Zr<sub>3</sub>C<sub>2</sub> in P-3m1, (0001)-oriented surface by r2SCAN+rVV10 => work function φ 3.70 eV
hexagonal TaSi<sub>2</sub>, (11-20)-oriented surface by DFT-r2SCAN => work function φ 4.29 eV [observed: TaSi2 (P6222): work function 4.71 eV (298 K)]
Zn<sub>4</sub>Mg<sub>2</sub>La in I4/mmm, (112)-oriented surface by DFT-r2SCAN => work function φ 3.75 eV
NbTe<sub>4</sub> in P4/mcc, (100)-oriented surface by r2SCAN+rVV10 => work function φ 4.86 eV
Co7Ge2 in P-3m1, (11-20) surface by DFT-r2SCAN => work function φ 4.79 eV
Pb<sub>3</sub>Ni<sub>6</sub>As<sub>5</sub> in P-3m1, (0001)-oriented surface, NSP calculation by DFT-r2SCAN => work function φ 4.21 eV
Ga<sub>4</sub>ZnBeIr<sub>6</sub> in P4mm, (110)-oriented surface by DFT-PBEsol => work function φ 5.12 eV
AlIn<sub>4</sub>Rh<sub>5</sub> in C2/m, (31-2)-oriented surface by r2SCAN+rVV10 => work function φ 4.80 eV
Al<sub>3</sub>Sr in P6<sub>3</sub>/mmc, (10-10)-oriented surface by DFT-r2SCAN => work function φ 3.03 eV
TiSeS in P-3m1, (0001)-oriented surface by r2SCAN+D4 => work function φ 5.60 eV
Zn<sub>2</sub>Ir<sub>2</sub>Fe in I4/mmm, (001)-oriented surface by DFT-r2SCAN => work function φ 3.57 eV
MoZr<sub>4</sub>C<sub>4</sub>N in P6<sub>3</sub>/mmc, (10-10)-oriented surface by DFT-r2SCAN => work function φ 3.52 eV